DFT results

compound	system	method	remark	core-level Rh 3d5/2 binding energy (from the Fermi level, calibrated to one measured line) [eV]	core-level Rh 3d5/2 binding-energy shift (relative to the substrate's own line) [eV]
bare Rh(111)	surface Rh atom (bonded to H and 9 Rh, and to C of the adsorbate; 0.1 Å above the adsorbate-free surface's top heavy atom; one of 2 alike) beside the adsorbed product of the step Me* → CH2* + H* (earlier: Me is adsorbed alone), coverage 1.01 per nm²	RPBE ΔSCF on r2SCAN+rVV10 geometries	the product may have lower forms	307.12	-0.10